Silver at the hafnium position in monoclinic hafnium oxide (total magnetic moment 0 μB for q = -1 and 1 μB for q = -2) was studied in DFT (r2SCAN) (remark: such values missed their lab check), where its FWHM at 0 K of the luminescence from electron capture by a centre of charge -1 equals 0.50 eV.

Within DFT (r2SCAN), a substitutional cobalt dopant in diamond cubic silicon in Fd-3m, No. 227 (total magnetic moment 2 μB for q = -1 and 3 μB for q = -2) (remark: one charge would lose its carrier to a band; such values missed their lab check) is found to have an emission FWHM at 0 K for hole capture in charge state -2 of 0.09 eV.

Within HISS, a gallium–vacancy defect pair (Ga_Si–V_C) in 4H-silicon carbide (Si at the h site, C at the k site, total moment 1 μB for q = 0 and 0 μB for q = -1, metastable geometry for q = 0) (remark: a lower electronic state was found; such values missed their lab check) is found to have an emission FWHM at 0 K for hole capture in charge state -1 of 0.42 eV.

A magnesium–vacancy defect pair (Mg_Si–V_N) in β-silicon nitride in P63/m, No. 176 (nitrogen site having 3 silicon neighbours, mean distance 1.73 Å, excess of spin-up over spin-down worth 0 μB at charge +1 and 1 μB at charge 0) was studied in HISS (remark: one charge is never the lowest (negative U); such values missed their lab check), where its FWHM at 0 K of the luminescence from electron capture by a centre of charge +1 equals 0.64 eV.